DFT results

compound, case, theory, remark, "Ea,app (from the gas-phase reactant) [eV]"
elementary step WOCl4* → WCl4* + O* on the Si termination of tetragonal WSi2(112) at 5.6 nm⁻² I precoverage, in-plane cell area 1.24 nm², rev-vdW-DF2, "this method missed its lab check on clean surfaces' barriers; the layer has a lower arrangement that the search missed; the barrier may be too high, as the path starts above the reactants' lowest state; the surface itself rearranges; the layer rearranges into a higher form than its reference, and a lower one may exist; may include a further rebuilding of the surface", 0.59